Simulation summary

Q: What does r²SCAN+rVV10 give for monoclinic Gd1 I6 Na2 Tl1 (space group No. 5)?
A: The electron density of states mass is 28 m_e, the effective density of conduction states at 300 K is 3.7e+21 per cm³, the distance to the next conduction band of its spin is 0.03 eV, the distance to the conduction bottom of the other spin is 0.82 eV, the hole mass is 1.4 m_e and the hole density of states mass is 1.5 m_e.

Q: What does r2SCAN give for trigonal C2 La9 Sn3 (space group No. 164)?
A: The electrons per atom (filled shells, La 5d) is 2.1, the band centre from the Fermi level (filled shells, La 5d) is -1.81 eV, the electrons per atom (filled shells, La 4f) is 0.2, the band centre from the Fermi level (filled shells, La 4f) is -1.55 eV, the electrons per atom (filled shells, Sn 5s) is 1.4 and the band centre from the Fermi level (filled shells, Sn 5s) is -7.14 eV.

Task: estimate the r²SCAN+rVV10 result for monoclinic Br5 Ce1 Pu1 (space group No. 11).
Answer: spin polarisation of current 100 %

Task: estimate the r2SCAN result for Hf2ZrTaFe8 (space group P3m1).
Answer: computed band gap 0.00 eV

Q: What does r2SCAN give for cubic double perovskite Pb₂ScTaO₆?
A: The electron effective mass is 0.30 m_e.

Task: estimate the r2SCAN result for cubic Mo1 Zn2 (space group No. 227).
Answer: interband ε2 (0.5 eV) 56, interband ε2 (0.75 eV) 31, interband ε2 (1 eV) 36, interband ε2 (1.25 eV) 38, interband ε2 (1.5 eV) 28 and interband ε2 (2 eV) 25

Q: What does r2SCAN give for tetragonal Al1 N1 Sc2 Ti1 (space group No. 123)?
A: The interband ε2 (3 eV) is 15 and the interband ε2 (5 eV) is 5.8.

Q: What does r2SCAN give for hexagonal Ce1 Cu1 Si1 (space group No. 194)?
A: The colour CIELAB (L*) is 74, the colour CIELAB (a*) is -1, the colour CIELAB (b*) is 10 and the colour CIELAB (C*) is 10.

Task: estimate the HSE06 result for tetragonal Bi1 O2 Pa1 Sr1 (space group No. 107).
Answer: computed least direct gap 0.54 eV, computed band gap with spin-orbit coupling 0.17 eV and computed least direct gap with spin-orbit coupling 0.21 eV

Task: estimate the r2SCAN result for cubic Mg1 O1 Y3 (space group No. 221).
Answer: colour CIELAB (L*) 77, colour CIELAB (a*) -7, colour CIELAB (b*) 0.00 and colour CIELAB (C*) 7

Task: estimate the r2SCAN result for tetragonal Au3 Ge4 Pd1 Sr2 (space group No. 115).
Answer: width of hyperbolic range 0.00 eV and mean interband ε2 from 800 to 2500 nm 31

Q: What does r²SCAN+U give for monoclinic Ni1 O4 Ta1 (space group No. 13)?
A: The electron mass (at 12° from [101]) is 0.50 m_e, the electron mass (along b) is 0.75 m_e and the electron mass (at 5° from [10−1]) is 6.7 m_e.

Q: What does r2SCAN give for orthorhombic As1 Pd5 Zn2 (space group No. 55)?
A: The field gradient Vzz (Zn) is 3.12 ×10²¹ V/m², the field gradient's asymmetry (Zn) is 0.00, the quadrupole coupling size (Zn) is 9.19 MHz, the highest NQR line (Zn) is 2.76 MHz, the field gradient Vzz (As) is 7.87 ×10²¹ V/m² and the field gradient's asymmetry (As) is 0.34.

Q: What does r²SCAN+U+rVV10 give for triclinic CoSn₂F₆·6H₂O (space group No. 2)?
A: The formation energy is -1.53 eV/atom.

Task: estimate the r²SCAN shifted to the HSE06 gap+SOC result for matlockite-type SrIF.
Answer: refractive index at long wavelengths 1.87, electronic permittivity 3.49, refractive index at 589 nm 1.91, birefringence at long wavelengths 0.058, birefringence at 589 nm 0.064 and Abbe number 30

Task: estimate the r2SCAN result for Am2Ge (space group P-62m).
Answer: resistivity times mean free path along worst axis 84.4 ×10⁻¹⁶ Ω m² and spin polarisation of current 38 %